Calculated properties

1. amorphous InGaZnO4 cooled from the melt at 270 K/ps, O atom (bonded to 1 In and 2 Ga at 1.82 to 2.09 Å), defect-free, quenched sample 1: r2SCAN with semicore states (remark: such values missed their lab check; a learned potential made the glass) quadrupole coupling C_Q of ¹⁷O 4.78 MHz